First-principles data

When the reaction HfCl4 → HfCl3* + Cl* at a full inhibitor layer of pentanenitrile (bound by BuCN → C5H8N* + ½ H2; 2.5 per nm²), less one molecule per cell, on Ru(0001) (clean surface) (lateral cell area 1.57 nm², under 10 Pa of gas) is calculated with transition-state theory on r²SCAN+rVV10 (remark: not checked against measurements; other bonds change too; with estimated vibrations), the Arrhenius activation energy at 250 °C, relative to the adsorbed state is 0.20 eV, the log10 of the frequency factor for reaction of the adsorbed molecule in s⁻¹ at 250 °C is 13.1, the common logarithm of the forward reaction rate coefficient (per second, from the adsorbed state) at 250 °C is 11.2, the log10(k_rev/s⁻¹) at 250 °C is 12.1 and the log₁₀ of the forward reaction rate per surface site (s⁻¹) at 250 °C, back reaction ignored is 4.1.
When an adsorbate layer of NH on NiSi₂(111) with Si termination (supercell area of 1.15 nm²) is calculated with r²SCAN+rVV10//rev-vdW-DF2 (remark: not checked against measurements; the surface itself rearranges; at best metastable in rev-vdW-DF2), the average formation energy per adsorbate at a coverage of 9.5 nm⁻², relative to gas-phase NH₃ and H₂ is 0.06 eV and the average formation energy per adsorbate at a coverage of 13.0 nm⁻², relative to gas-phase NH₃ and H₂ is 0.24 eV.
We ran r²SCAN+rVV10 on the band of the O-H stretch of OH bonded to three Mg (6 modes per cell) at the reacting site before the step O-H* + HfCl4 → O-HfCl3* + HCl on hydroxylated MgO(111), with 13.1 bridging OH per nm² (0.9 nm² surface cell) (remark: such values missed their lab check in r2SCAN+rVV10) and found that its harmonic wavenumber of the lowest mode in the band is 3899 1/cm and its maximum harmonic wavenumber among the band's modes is 3904 1/cm.
When an O atom (neighbours In at 2.01 Å (which has 5 O), In at 2.07 Å (5 O), In at 2.08 Å (6 O); 2.83 Å from the defect) at an O vacancy (charge 0; the missing O was bonded to 3 In; nearest metals In at 1.7 Å, In at 1.8 Å, In at 2.2 Å, In at 3.2 Å and Ga at 3.6 Å) in amorphous oxide with a metal composition of In:Ga:Zn = 3:1:1 (1 eV broadening applied, energy calibrant: measured ZnO peak) is calculated with r²SCAN with a full core hole (remark: not checked against measurements; a learned potential made the glass), the X-ray absorption cross-section σ at O K-edge peak 1 of 4 is 0.86 Mb, the σ_peak (O K-edge, 2nd of 4 peaks) is 0.69 Mb, the maximum cross-section of the 3rd of 4 peaks in the O K-edge absorption spectrum is 0.69 Mb and the O K-edge NEXAFS peak height (absolute cross section, 4th of 4 peaks) is 0.68 Mb.
When an O atom (bonded to 2 In and 2 Zn; 3.42 Å from the defect) at an O vacancy holding two H (charge 0; as two H on metals; the missing O was bonded to 3 In and 1 Ga; nearest metals Ga at 1.9 Å, In at 2.3 Å, In at 2.4 Å, In at 2.8 Å and In at 3.6 Å) in a-InGaZnO₄ (low density, 5.53 g/cc) is calculated with DFT-r2SCAN (remark: not checked against measurements; a learned potential made the glass; includes a lasting rearrangement of the glass; with the core hole its sign may differ), the initial-state ΔBE(O 1s) vs. the O mean in the defect-free film is -0.16 eV and the ΔEB(O 1s, initial state) with respect to the same site in the defect-free cell is 0.19 eV.
We ran scalar-relativistic PBE0 on an isolated pair of neutral Se and Re atoms (lowest electronic state found, relative to the separate atoms) (remark: not checked against measurements) and found that its interaction energy ΔE_int at 0.35 Å is 8722.8 eV, its interaction energy ΔE_int at 0.4 Å is 5954.4 eV, its interaction energy ΔE_int at 0.45 Å is 4197.8 eV, its interaction energy ΔE_int at 0.5 Å is 3010.8 eV, its interaction energy ΔE_int at 0.6 Å is 1573.0 eV and its interaction energy ΔE_int at 0.7 Å is 873.5 eV.
We ran r²SCAN ΔSCF on HSE06 geometries on a C atom (bonded to 3 Si at 1.79 to 1.80 Å; 0.0 Å from the defect's centre; 0.8 Å into the 4H-SiC from the interface at the C face (000-1) of 4H-SiC) at a C dangling bond (backed by three Si) (charge -1; 0.8 Å into the 4H-SiC from the interface at the C face (000-1) of 4H-SiC) in a stack of SiO₂/4H-SiC stack with (0001) and (000-1) interfaces (model 2) (remark: atoms' shifts narrowly missed their lab check; one small model of the interface) and found that its C 1s core-level shift relative to the mean binding energy inside defect-free 4H-SiC is -1.95 eV.
We ran PBE0-D3(BJ)//ωB97X-D3(BJ) on the ligand-exchange pathway from IrF₆ + SiH(CH₃)₃ to IrHF₅ + SiF(CH₃)₃ in the gas phase (remark: not checked against measurements; strong spin-orbit coupling is left out) and found that its ΔH_rxn at 298 K is -160.4 kJ mol⁻¹.